Computed values

The reaction O-H* + HfCp2Cl2 → O-Hf(C5H5)Cl2* + CpH (HfCp2Cl2 = dichlorobis(cyclopentadienyl)hafnium) at a full inhibitor layer of (dimethylamino)trimethylsilane (bound by SiMe3(NMe2) + H* → SiC3H9* + C2H7N; 2.8 per nm²) on amorphous SiO2 surface with an OH density of 4.1 nm⁻² (in-plane cell area 1.45 nm², pressure of the gas 10 Pa) was studied in transition-state theory on HSE06-D3(BJ)//r²SCAN+rVV10 (remark: not checked against measurements; a higher saddle may lie on the way; a spectator ligand has slipped on or left its metal; one patch of a glass that a learned potential made; the slab has a lower form; with estimated vibrations), where its log10(r_net / s⁻¹) per site at 150 °C, competing reactions neglected equals -43.7, its log10(r_net / s⁻¹) per site at 250 °C, competing reactions neglected equals -35.9 and its log10(r_net / s⁻¹) per site at 350 °C, competing reactions neglected equals -30.7.

Within B2GP-PLYP-D3(BJ)//ωB97X-D3(BJ), the gas-phase dissociation HfCpF2 → HfF2 + Cp (remark: not checked against measurements; the spin-orbit correction may lower a closed shell slightly too much) is found to have a bond dissociation energy D_0 of 4.44 eV.

Within transition-state theory on r²SCAN+rVV10, tricarbonyl(trimethylenemethane)ruthenium adsorbed on a full inhibitor layer of 3-hexyne (bound by hexyne → C6H9* + H*; 2.6 per nm²), less one molecule per cell, on bare C54-TiSi2(001) (1.57 nm² cell, gas at 10 Pa) (remark: not checked against measurements; the slab has a lower form; with estimated vibrations) is found to have a log10(θ) at adsorption-desorption equilibrium for the intact molecule, 250 °C, reactions ignored of -5.3.

a rutile cell of 8 TiO2 formula units with 2 Ti replaced with Al and 1 O atom removed (most stable candidate in the search, +2% biaxially strained (110) layer with Cm symmetry, rutile prototype axes with b ≥ a) was studied in PBEsol (remark: the same calculation in r2SCAN+rVV10 missed its lab check; the cell is polar, so this may be a frozen ferroelectric's response; r2SCAN+rVV10 missed a lab check of how strain shifts anatase's soft mode; undoped rutile TiO2 comes out much too soft), where its polar soft-mode frequency ωSM along a equals 129 1/cm, its polar soft-mode frequency ωSM along b equals 129 1/cm, its wavenumber of the soft transverse optical phonon polarised along c equals 144 1/cm, its soft-mode share of the a-axis lattice permittivity equals 0.10, its soft-mode share of the b-axis lattice permittivity equals 0.10 and its soft-mode fraction of the ionic dielectric constant along c equals 0.67.